Computed values

- CrN in F-43m: r2SCAN magnetic moment at the Cr site 1.80 Bohr magnetons, magnetic moment at the N site -0.11 Bohr magnetons; vs experimental value: CrN (phase not stated): ordered moment 2.36 μB (for Cr, 4.2 K, low-temperature distorted phase, neutron diffraction)
- CaPd2Zn9 in I4_1/amd: r2SCAN unscreened intraband plasma energy 4.18 eV, minimum unscreened plasma energy over polarizations 4.09 eV, lowest plasmon frequency 11.69 eV, −ε′/ε″ (633 nm) 0.91, solar-weighted absorptance of an optically thick sample 26 %, VLT (10 nm film) 28 %
- langasite-type La3Ga5ZrO14: r2SCAN La 5d PDOS per atom integrated over occupied states 1.1, occupied La 5d band center relative to the valence band maximum -2.08 eV, La 4f PDOS per atom integrated over occupied states 0.2, occupied La 4f band center relative to the valence band maximum -1.28 eV, Ga 4s PDOS per atom integrated over occupied states 0.5, occupied Ga 4s band center relative to the valence band maximum -4.96 eV
- Rb6GeBr8 in R-3: HSE06 calculated E_gap 4.53 eV
- YAg2SnS4 in P2/m: r2SCAN calculated E_gap 0.00 eV
- Ti5Mn4Al in P4/mmm: r2SCAN elastic shear modulus 61.3 GPa, E-modulus 154 GPa, negative ratio of transverse to axial strain 0.26, crystal density 5.73 g/cm^3, incompressibility K 105 GPa, universal anisotropy factor AU 0.15
- TaNb4Pt in P2_1/m: r2SCAN ΔEf -0.24 eV/atom
- EuAl2Se2S2 in Cccm: r2SCAN+rVV10 average net Bader charge per Eu atom 1.52 e, average net Bader charge per Al atom 2.29 e, average net Bader charge per Se atom -1.49 e, average net Bader charge per S atom -1.56 e
- AcAlWO6 in P-31c: r2SCAN+SOC valence-band spin-splitting energy 0.00 meV, valence-band linear Rashba/Dresselhaus spin-splitting coefficient 0.00 eV Å, energy separation of the spin-split conduction bands 0.00 meV, conduction-band spin-splitting coefficient α 0.00 eV Å
- Sr4GeP4 in P4_2/nmc: r2SCAN+rVV10 in-plane (ab) electron effective mass 0.49 m₀, effective mass of electrons along the crystallographic c axis 2.1 m₀
- C12H12BrP in C2/m: r2SCAN+rVV10 volume 10.9 Å³/atom
- LaCo2Zn5 in Immm: r2SCAN volume 16.6 Å³/atom
- BaTeSe2 in C222: r2SCAN+rVV10 density of states at the Fermi energy 0.18 per eV per atom
- ScZr6Rh2 in C2/m: r2SCAN ε′(633 nm) -3.7, imaginary permittivity ε″ at 633 nm 24
- Sr3PdAu2 in Cmmm: r2SCAN ε′(633 nm) -3.6, imaginary permittivity ε″ at 633 nm 11
- HgPbP14 in Pnma: r2SCAN formation energy relative to the convex hull 0.0 meV atom⁻¹, cohesive energy per atom 3.23 eV/atom, crystal density 3.88 g/cm^3, heat of formation with spin-orbit effects included -0.054 eV/atom